- Mn5S4Se [Cm]: DFT (r2SCAN) (remark: not the ground state) ⟨d_NN⟩ (Mn site, 4-fold coordination) 2.469 angstrom